formula & symmetry & case & method & remark & result \\
\hline
MgO & Fm-3m & Ga on Mg's site next to Ga on Mg's site, charge -1, spin 1/2, about C2h symmetry, nucleus: Mg with 6 O at 2.07 to 2.12 Å, 4.23 Å from the atom with the most spin, mean of 2 alike & PBEsol on HSE06 geometries & this charge is never the stable one & quadrupole coupling eQVzz/h of ²⁵Mg -1.87 MHz; net spin on the atom (in its Voronoi cell) 0.004 electrons \\
3C-CSi & - & Mg$_{\mathrm{Si}}$, 3C polytype, charge -1, spin 1/2, about C3v symmetry, nucleus: Mg with 4 C at 2.06 to 2.20 Å, part of the defect, 2.2 Å from the atom with the most spin & HSE06 & - & quadrupole coupling eQVzz/h of ²⁵Mg 19.1 MHz; field-gradient asymmetry η 0.00; net spin on the atom (in its Voronoi cell) 0.052 electrons; net s spin on the atom (in its PAW sphere) -0.003 electrons; net p spin on the atom (in its PAW sphere) 0.015 electrons; net d spin on the atom (in its PAW sphere) 0.007 electrons \\
wurtzite AlN & P63mc & Mg on Al's site next to Zn on Al's site, charge 0, spin 1, about Cs symmetry, nucleus: Mg with 4 N at 2.00 to 2.06 Å, part of the defect, 2.06 Å from the atom with the most spin & r²SCAN on HSE06 geometries & - & quadrupole coupling eQVzz/h of ²⁵Mg 8.07 MHz; net spin on the atom (in its Voronoi cell) 0.006 electrons \\
β-Ga$_{2}$O$_{3}$ & C2/m & Mg$_{\mathrm{Ga}}$-Fe$_{\mathrm{Ga}}$ associate, charge -1, spin 5/2, on the Ga site with 6 O at a mean 2.00 Å and the Ga site with 6 O at a mean 2.00 Å, about C1 symmetry, nucleus: Mg with 6 O at 2.00 to 2.14 Å, part of the defect, 3.01 Å from the atom with the most spin & DD-PBE0 on HSE06 geometries & - & quadrupole coupling eQVzz/h of ²⁵Mg 4.21 MHz; net spin on the atom (in its Voronoi cell) 0.002 electrons \\